Calculated properties

When the band of the symmetric Si-C stretch of CH3 bonded to Si (one mode per cell) at the reacting site before the step O-H* + O-SiMe2(NMe2)* → (O)2SiMe2* + HNMe2 (earlier: SiMe2(NMe2)2 binds at O-H and loses NMe2 as HNMe2) on amorphous InGaZnO₄ with 6.9 OH/nm² (1.2 nm² per periodic cell) is calculated with rev-vdW-DF2 (remark: not checked against measurements; one small patch, and a learned potential made the glass), the absolute IR intensity A per cell (E-field perpendicular to the surface) is 4.3 km/mol.

When the reaction Si-N + H2 → Si-H + H-N of one molecule with one Si-N bond in Hf₂Si₂O₅N₂ in non-crystalline form (for a single 1.71 Å bond selected for its low transition-state energy, attacked Si coordinated by 2 O and 2 N, leaving N by 1 Si and 3 Hf at 84°, 123° and 134° to that bond) is calculated with r²SCAN+rVV10 (remark: not checked against measurements; a learned potential made the glass; the search is unsure in glasses with a metal), the energy of the pre-reaction complex relative to the gas-phase molecule and the bare glass is 0.07 eV.

We ran ωB97M-V//r²SCAN+rVV10 on the reaction H2(g) + C2H5* → H* + C2H6(g) (exchange with a surface group; the molecule's H atom bonds to the surface group's C atom, and the rest of the molecule stays on the surface) at a surface In atom on otherwise unpassivated InN(112̄0) surface (neighbouring N site occupied by H, cell area 1.40 nm²) (remark: not checked against measurements) and found that its Ea from the adsorbed state is 1.74 eV, its TS energy vs. separated reactants is 1.56 eV, its reverse barrier from the adsorbed products is 2.20 eV and its overall activation energy, largest rise from any state to a later one, with desorption included is 1.74 eV.

We ran DFT-HSE06 on a Fe atom occupying an Y lattice site (FeY) in cubic Y₂O₃ (at the Y site with 6 O neighbors (average distance 2.28 Å), spin moment 4 μB in the +1 charge state and 5 μB in the 0 charge state) and found that its ΔQ in the one-dimensional configuration coordinate diagram (+1/0) is 2.51 amu^½ Å and its largest single-atom relaxation between charge states +1 and 0 is 0.21 Å.

We ran PBEsol on r²SCAN geometries on a Ca atom occupying a Nb lattice site (CaNb) in Nb₄N₃ [I4/mmm] (lowest-energy inequivalent site, rich limits bounded by the elemental phases or spontaneous vacancy formation, competing compounds not considered) (remark: not checked against measurements) and found that its heat of solution of bulk calcium at the Nb-rich limit is 0.55 eV and its heat of solution of bulk calcium at the N-rich limit is -1.49 eV.

When Y on Hf's site next to interstitial Cu in monoclinic HfO2 [P21/c] (charge +2) is calculated with DFT-r2SCAN (remark: such values missed their lab check), the O 1s initial-state CLS (binding-energy scale, perfect-crystal reference) of one atom at a distance of 5.2 Å from the defect centre is 0.58 eV.

When a Ga atom (bonded to 5 O at 1.84 to 1.98 Å) in am-Ga₂O₃ (defect-free, melt-quenched sample 7) is calculated with LAK on r²SCAN geometries (remark: such values missed their lab check; a learned potential made the glass), the NQCC C_Q for Ga-71 is -17.0 MHz.

We ran DFT-r2SCAN on the Si–Sc complex (SiC–ScSi) in 4H-SiC [P6₃mc] (4H polytype, charge +4, Cs symmetry, atom: the defect's Si, with 4 C, 1 Sc and 3 Si as neighbours) (remark: further local modes may be missing) and found that its single-atom spring constant k_max along the stiffest direction with all other atoms clamped is 33.9 eV/Å², its on-site force constant along the intermediate principal axis (all other atoms fixed) is 29.8 eV/Å² and its minimum principal value of the onsite force-constant tensor Φii (all other atoms clamped) is 23.2 eV/Å².

When the breaking of the W-O bond in a cluster model of WO₃, WO₂(OH)-OWO₂OH, on reaction with HF₂⁻ in the aqueous phase (+1 explicit H₂O, etchant 1 mol/L, metal coordinates the incoming group first) is calculated with ωB97M-V/SMD//B3LYP-D4 (remark: this method missed its lab check; includes the metal's uptake of water; the metal may hold too few waters; with so few waters the separated reactants lie too high, so the etchant seems too reactive; forms with a further bridge, which can be much lower, were left out), the ΔGRC relative to isolated reactants (T = 25 °C) is -16.3 kJ/mol, the G(first intermediate) − G(separated reactants) at 25 °C (intermediate with the bond intact and a new non-water group on the metal) is -59.7 kJ/mol, the Gibbs free energy ΔG at 25 °C of the second transition state, in which the W–F bond forms and hydrogen is transferred, referenced to infinitely separated reactants is -29.2 kJ/mol, the G(INT2) − G(separated reactants) at 25 °C (bond intact, new non-aqua ligand on the metal) is -85.0 kJ/mol, the free energy of the third transition state (W-O bond breaking) with respect to the isolated reactants at 25 °C is -46.5 kJ/mol and the free energy of the product complex with respect to the isolated reactants at 25 °C is -65.7 kJ/mol.

When the Ti–Be complex (TiAl–BeAl) in w-AlN (charge -1, spin 1/2, about Cs symmetry, nucleus: Al with 4 N at 1.87 to 1.92 Å, 3.26 Å from the atom with the most spin, mean of 2 alike) is calculated with r²SCAN on HSE06 geometries, the spin density integrated over the atom's Voronoi cell is 0.006 electrons.

We ran G0W0@ωB97X-D3(BJ)//ωB97X-D3(BJ) on gaseous In(tBu)3 (name: tris(tert-butyl)indium) and found that its binding energy of occupied level 1 counted down from the HOMO, degenerate levels counted once is 7.8 eV.

When the reaction O-H* + Si2Cl6 → O-Si(SiCl3)Cl2* + HCl (first ligand exchange; SiCl3 = trichlorosilyl) on chlorinated α-Al2O3(0001), with 5.1 terminal Cl and 5.1 bridging OH per nm² (1.37 nm² cell) is calculated with rev-vdW-DF2//r²SCAN+rVV10 (remark: not checked against measurements), the pre-reaction adsorption energy (negative = energetically favorable) is -0.28 eV, the ΔE_rxn (separated reactants → separated products) is 1.80 eV, the net energy change for adsorption plus surface reaction, starting from separated reactants and excluding product desorption is 1.83 eV and the desorption energy of the gas-phase product is -0.03 eV.

When *Ir(CH₂CHCH₂)₃ → *Ir(CH₂CHCH₂)₂(CH₂CHCH) + *H on NH*-precovered Ir(111), 5.6 NH* nm⁻² (slab cell with a surface area of 1.61 nm²) is calculated with optB88-vdW//rev-vdW-DF2 (remark: the same calculation in rev-vdW-DF2 missed its lab check on clean surfaces' barriers; the layer has a lower arrangement that the search missed; the search may have missed a lower arrangement of the layer), the activation energy (Ea) relative to the adsorbed reactant state is 0.89 eV and the transition-state level on the energy profile, with the gas-phase reactant as zero is -0.07 eV.

We ran r²SCAN+rVV10 on the etch step (*NH)Si(CH3)3 + HCl(g) → *NH2 + SiCl(CH3)3(g) (HCl breaking the last Si-N back bond) on OH-terminated SiO₂(101) (α-cristobalite, single silanols, 4.9 OH nm⁻²) (A_cell = 1.63 nm²) (remark: the saddle covers only a later part of the step; charges from the smooth valence density) and found that its Bader charge QB (reacting N, TS) is -1.66 e, its Bader charge QB (reacting Si, TS) is 2.72 e, its Bader charge QB (reacting Cl, TS) is -0.74 e and its Bader charge QB (reacting H, TS) is 0.50 e.

We ran transition-state theory on r²SCAN+rVV10 on the etch step (*Si)2(*SiH)SiH + H2O(g) + H2O(g) → (*Si)2SiH(OH) + *SiH2 + H2O(g) (H2O breaking the Si-Si dimer bond, with a second H2O as the proton's relay) on dimer-reconstructed Si(100)-(2×1) surface with each dimer atom capped by one H (1.18 nm² slab cell) (remark: this method missed its lab check on barriers) and found that its log10 of the first-order rate constant in s⁻¹ for reaction of the adsorbed reactant at 25 °C is -9.2, its log10 of the first-order rate constant in s⁻¹ for reaction of the adsorbed reactant at 250 °C is -0.8 and its log10 of the first-order rate constant in s⁻¹ for reaction of the adsorbed reactant at 600 °C is 3.6.

When the reaction N-H* + TiF4 → N-TiF3* + HF (first ligand exchange) on TiN(111) with a full monolayer of NH in the next-layer N positions (in-plane supercell area 0.93 nm²) is calculated with r²SCAN+rVV10 (remark: not checked against measurements), the ΔE_rxn from the separated reactants to the separated products is -0.35 eV, the E_rxn with the gaseous product still adsorbed, relative to the separated reactants is -0.72 eV and the desorption energy of the gaseous product is 0.37 eV.

We ran DFT-HSE06 on Mn on Si's site in Si2N2O [Cmc21] (net spin 3 μB at charge 0 and 4 μB at charge -1) (remark: such values missed their lab check) and found that its PL band width W(0 K) for electron capture by the 0 state is 0.64 eV and its FWHM at 0 K of the luminescence from hole capture by a centre of charge -1 is 0.58 eV.

When the reaction SiH3(NiPr2) → SiH3* + NiPr2* (dissociative adsorption) on 0.5 ML O/Mo(110) in the (2×1) phase with O in threefold hollows (in-plane supercell area 1.12 nm²) is calculated with RPBE//r²SCAN+rVV10 (remark: r2SCAN+rVV10 missed its lab check on barriers; a barrierless path may exist; a lower path may exist), the Ea from the adsorbed state is 2.03 eV, the TS energy vs. separated reactants is 2.91 eV, the Ea,rev is 0.66 eV and the effective energy barrier (largest climb from any state to any later state on the path) is 2.91 eV.

When gaseous Cr(C2Me2)(CO)4⁺ (doublet, cation of: (2-butyne)tetracarbonylchromium) is calculated with ωB97X-D3(BJ), the min. Hirshfeld spin on one CO ligand is 0.01 and the highest Hirshfeld spin population on one carbonyl ligand is 0.08.

When a C dangling bond (backed by three Si) with added O near the interface of SiO2 on the polar faces of 4H-SiC (1.0 Å into the 4H-SiC from interface 2, the C face, (000-1), of 4H-SiC against SiO2) is calculated with DFT-r2SCAN (remark: one site in one model; a lower structure may be missing; the same calculation in HSE06 missed its lab check), the Et − Ev (+1/0), 4H-SiC is 0.35 eV.

We ran DFT-r2SCAN on cleavage fracture on (101̄1) planes in Re [P6₃/mmc] (cut across the 1.75 Å interlayer gap) (remark: in r2SCAN the structure is unstable, or nearly so, even before it's strained) and found that its decohesion stress at 1.05 Å opening without atomic relaxation is 38.3 GPa, its decohesion stress at 1.4 Å opening without atomic relaxation is 27.8 GPa, its decohesion stress at 1.9 Å opening without atomic relaxation is 15.3 GPa, its decohesion stress at 2.6 Å opening without atomic relaxation is 5.64 GPa and its decohesion stress at 3.6 Å opening without atomic relaxation is 1.28 GPa.

We ran r²SCAN molecular dynamics on one impact of a neutral 25 eV O atom on NH₂- and NH-terminated a-Si₃N₄ (rearranged structure) (incidence along the surface normal, lateral distance 1.12 Å to the N atom 4.2 Å below the top and 0.41 Å to the Si atom 5.2 Å below the top, slab temperature 0 K) (remark: not checked against measurements; one trajectory, not a mean; a learned potential made the glass) and found that its relaxed vertical depth of the O left in or on the host, below its highest atom, negative above is 4.0 Å, its number of the slab's original bonds that stay broken between surviving atoms after relaxing is 1 and its number of bonds formed in the slab between the remaining atoms after relaxation is 0.00.

We ran rev-vdW-DF2//r²SCAN+rVV10 on the reaction ZnEt2 → ZnEt* + Et* (dissociative adsorption) on bare InAs(110) (1.57 nm² cell) (remark: not checked against measurements) and found that its ΔE_ads before reaction (negative if bound) is -0.69 eV, its reaction energy ΔE, separated reactants → product is -0.96 eV and its reaction energy ΔE, separated reactants → product, at the most favorable site found is -1.04 eV.

We ran binary-encounter-Bethe (BEB) theory on G0W0 levels//ωB97X-D3(BJ) on gaseous GaMe2F (name: fluorodimethylgallium) (remark: this method missed its lab check) and found that its maximum total electron-impact ionization cross section is 10.3 Å².